Calculated properties

At the transition-state theory on r2SCAN+rVV10 level, butanethiol adsorbed on clean Ru(10-10) (10 Pa gas pressure, 0.92 nm² cell) (remark: r2SCAN+rVV10's magnetism here may be an artefact) shows a log10 of the fractional coverage of physisorbed or chemisorbed intact molecules in equilibrium with the gas at 250 °C, not counting reactions of 0.0.